First-principles data

## bulk InP (F-43m) in which 3.12% of the indium sites are occupied by thallium (impurity density 6.1×10²⁰ cm⁻³), periodic array of neutral dopants, at the undoped r2SCAN+rVV10 lattice, no spin-orbit coupling
HSE06 on r²SCAN geometries results
remark: not checked against measurements
conduction band velocity renormalization v/v_undoped at the nominal Fermi level for one electron per dopant (corrected for Brillouin-zone folding): 0.98
Bloch character of the unfolded conduction band at the filling level for one electron per dopant atom: 97 %
contribution of thallium orbitals to the conduction band at the hypothetical Fermi surface for one electron per dopant: 5.4 %
projection of the pristine host conduction band onto the atom the dopant replaces, at the Fermi energy assuming one electron per dopant: 1.8 %

## MgZnO2 in space group Pmc2₁ doped to 2.6×10²¹ cm⁻³ with Ce on the Mg sublattice (12.5% of sites), ordered alloy, periodic array of neutral dopants, at the undoped r2SCAN lattice, no spin-orbit coupling
r2SCAN meta-GGA results
remark: not checked against measurements; the mass is rough, as the band is strongly mixed
relative band velocity at E_F (doped/undoped, with the dopant-array band-folding correction): 0.85

## diamond (space group Fd-3m) doped with 3.12 at.% substitutional arsenic on carbon sites (5.5×10²¹ atoms/cm³), periodic array of neutral dopants, at the undoped r2SCAN lattice, no spin-orbit coupling
HSE06 on r²SCAN geometries results
remark: not checked against measurements
relative band velocity at E_F (doped/undoped, with the dopant-array band-folding correction): 0.97
unfolded-band spectral weight at k_F: 91 %
site-projected band weight on As (Fermi surface): 15 %
Fermi-surface band character from the original atom on the dopant site, before substitution: 3.1 %

## crystalline InGaZnO4 (R3m) at a substitutional Ge doping level of 3.1×10²¹/cm³ (Zn-site fraction 25%), crystal with Ga and Zn in separate layers, periodic array of neutral dopants, at the undoped r2SCAN lattice, site symmetry m, no spin-orbit coupling
LAK on r²SCAN geometries results
remark: not checked against measurements; the host is distorted throughout the cell
conduction band velocity renormalization v/v_undoped at the nominal Fermi level for one electron per dopant (corrected for Brillouin-zone folding): 0.89
Bloch character of the unfolded conduction band at the filling level for one electron per dopant atom: 70 %
contribution of germanium orbitals to the conduction band at the hypothetical Fermi surface for one electron per dopant: 4.8 %
projection of the pristine host conduction band onto the atom the dopant replaces, at the Fermi energy assuming one electron per dopant: 2.0 %

## Cl-doped 2H-WS2 (P63/mmc) with 1% of S sites substituted (3.7×10²⁰ cm⁻³), bulk layered crystal, periodic array of neutral dopants, at the undoped r2SCAN+rVV10 lattice, site symmetry m, no spin-orbit coupling
LAK on r²SCAN+rVV10 geometries results
remark: not checked against measurements; another form is close in energy, and other methods may prefer it
conduction band velocity renormalization v/v_undoped at the nominal Fermi level for one electron per dopant (corrected for Brillouin-zone folding): 0.96
Bloch character of the unfolded conduction band at the filling level for one electron per dopant atom: 85 %
contribution of chlorine orbitals to the conduction band at the hypothetical Fermi surface for one electron per dopant: 1.4 %
projection of the pristine host conduction band onto the atom the dopant replaces, at the Fermi energy assuming one electron per dopant: 0.3 %

## γ-polytype InSe (R3m) where Cd occupies 6.25% of the In sites, dopant density 1.1 × 10²¹ cm⁻³, bulk layered crystal, periodic array of neutral dopants, site beside 3 Se and 1 In (in its layer's lower half, along z), at the undoped r2SCAN+rVV10 lattice, site symmetry 3m, no spin-orbit coupling
r²SCAN on r²SCAN+rVV10 geometries results
remark: not checked against measurements; another form is close in energy, and other methods may prefer it; the mass is rough, as the band is strongly mixed
relative band velocity at E_F (doped/undoped, with the dopant-array band-folding correction): 0.96

## bulk CdTe (F-43m) in which 3.12% of the cadmium sites are occupied by lithium (impurity density 4.5×10²⁰ cm⁻³), periodic array of neutral dopants, at the undoped r2SCAN+rVV10 lattice, no spin-orbit coupling
HSE06 on r²SCAN geometries results
remark: not checked against measurements
relative band velocity at E_F (doped/undoped, with the dopant-array band-folding correction): 0.98
unfolded-band spectral weight at k_F: 98 %
site-projected band weight on Li (Fermi surface): 0.2 %
Fermi-surface band character from the original atom on the dopant site, before substitution: 0.5 %

## crystalline Si3Ge (P-4m2) with 3.8×10²⁰ cm⁻³ of B impurities at 1.04% Si-site occupancy, ordered alloy, periodic array of neutral dopants, site beside 4 Si, at the undoped r2SCAN lattice, site symmetry -42m, no spin-orbit coupling
r2SCAN meta-GGA results
remark: not checked against measurements; another form is close in energy, and other methods may prefer it
relative band velocity at E_F (doped/undoped, with the dopant-array band-folding correction): 1
unfolded-band spectral weight at k_F: 99 %
site-projected band weight on B (Fermi surface): 1.1 %
Fermi-surface band character from the original atom on the dopant site, before substitution: 0.7 %

## 4H-SiC (P63mc) with a substitutional Zn concentration of 1.3×10²¹/cm³ (2.78% of C lattice sites), periodic array of neutral dopants, site beside 4 Si (hexagonal), at the undoped r2SCAN lattice, site symmetry 3m, no spin-orbit coupling
r2SCAN meta-GGA results
remark: not checked against measurements; another form is close in energy, and other methods may prefer it
relative valence-band velocity after folding correction, at a hole filling of one per dopant: 0.92
unfolded valence-band spectral weight retained at the filling level for one hole per dopant atom: 76 %
Zn share of the valence band at the Fermi level for one hole per dopant: 0.4 %
undoped-host share of the valence band on the replaced atom at the Fermi level for one hole per dopant: 2.1 %

## Sn-doped MgZnO2 (Pmc2₁) with 3.12% of the Zn sites replaced by Sn (6.6×10²⁰ cm⁻³), ordered alloy, periodic array of neutral dopants, at the undoped r2SCAN lattice, no spin-orbit coupling
TASK on r²SCAN geometries results
remark: not checked against measurements
conduction band velocity renormalization v/v_undoped at the nominal Fermi level for one electron per dopant (corrected for Brillouin-zone folding): 0.93
Bloch character of the unfolded conduction band at the filling level for one electron per dopant atom: 85 %
contribution of tin orbitals to the conduction band at the hypothetical Fermi surface for one electron per dopant: 2.7 %
projection of the pristine host conduction band onto the atom the dopant replaces, at the Fermi energy assuming one electron per dopant: 1.1 %

## 2H-WSe2 (P63/mmc) containing 2.0×10²¹ cm⁻³ substitutional Te_Se defects (6.25% of Se sites), bulk layered crystal, periodic array of neutral dopants, at the undoped r2SCAN+rVV10 lattice, no spin-orbit coupling
r²SCAN on r²SCAN+rVV10 geometries results
remark: not checked against measurements
conduction band velocity renormalization v/v_undoped at the nominal Fermi level for one electron per dopant (corrected for Brillouin-zone folding): 1.07
Bloch character of the unfolded conduction band at the filling level for one electron per dopant atom: 96 %
contribution of tellurium orbitals to the conduction band at the hypothetical Fermi surface for one electron per dopant: 3.5 %
projection of the pristine host conduction band onto the atom the dopant replaces, at the Fermi energy assuming one electron per dopant: 2.3 %

## bulk InP (F-43m) in which 3.12% of the indium sites are occupied by aluminum (impurity density 6.1×10²⁰ cm⁻³), periodic array of neutral dopants, at the undoped r2SCAN+rVV10 lattice, no spin-orbit coupling
HSE06 on r²SCAN geometries results
remark: not checked against measurements
conduction band velocity renormalization v/v_undoped at the nominal Fermi level for one electron per dopant (corrected for Brillouin-zone folding): 0.99
Bloch character of the unfolded conduction band at the filling level for one electron per dopant atom: 99 %
contribution of aluminum orbitals to the conduction band at the hypothetical Fermi surface for one electron per dopant: 1.0 %
projection of the pristine host conduction band onto the atom the dopant replaces, at the Fermi energy assuming one electron per dopant: 1.8 %